First-principles data

silicon, Mn interstitial (Mn_i), charge 0, spin 3/2, about C3v symmetry, nucleus: Si with 4 Si at 2.35 to 2.36 Å, 5.94 Å from the atom with the most spin, mean of 3 alike | DD-PBE0 on HSE06 geometries (remark: the isotropic part lacks core polarization) | ²⁹Si isotropic hyperfine coupling constant 3.29 MHz | ²⁹Si anisotropic hyperfine parameter b (with A∥ = a + 2b) -0.17 MHz
beta-silicon nitride (space group P63/m, no. 176), complex formed by a substitutional B impurity at the Si site and a substitutional C impurity at the Si site (BSi–CSi), charge 0, spin 1/2, about C1 symmetry, nucleus: Si with 4 N at 1.72 to 1.73 Å, 1.72 Å from the atom with the most spin, the lower in isotropic coupling's size of 2 such | HSE06 (remark: the isotropic part lacks core polarization) | ²⁹Si isotropic hyperfine coupling constant 30.5 MHz | ²⁹Si anisotropic hyperfine parameter b (with A∥ = a + 2b) 0.69 MHz
4H-SiC (space group P63mc), P on Si's site next to a vacancy of Si, 4H polytype, charge -1, spin 1, on the hexagonal site of Si and the quasi-cubic site of Si, about Cs symmetry, nucleus: Si with 4 C at 1.82 to 1.90 Å, 1.82 Å from the atom with the most spin, mean of 2 alike | HSE06 (remark: the isotropic part lacks core polarization) | ²⁹Si isotropic hyperfine coupling constant 14.3 MHz | ²⁹Si anisotropic hyperfine parameter b (with A∥ = a + 2b) 0.14 MHz
α-quartz silica, substitutional Zn impurity at the Si site (ZnSi), charge -1, spin 1/2, about C2 symmetry, nucleus: Si with 4 O at 1.60 to 1.61 Å, 4.1 Å from the atom with the most spin, mean of 2 alike | r²SCAN on HSE06 geometries (remark: the isotropic part lacks core polarization) | ²⁹Si isotropic hyperfine coupling constant -1.07 MHz | ²⁹Si anisotropic hyperfine parameter b (with A∥ = a + 2b) -0.27 MHz
Si2N2O (space group Cmc21), N on O's site next to interstitial H, charge -1, spin 1/2, about Cs symmetry, nucleus: Si with 4 N at 1.70 to 1.82 Å, with the most spin, mean of 2 alike | r²SCAN on HSE06 geometries (remark: this charge is never the stable one; the isotropic part lacks core polarization) | ²⁹Si isotropic hyperfine coupling constant -100 MHz | ²⁹Si anisotropic hyperfine parameter b (with A∥ = a + 2b) -18.6 MHz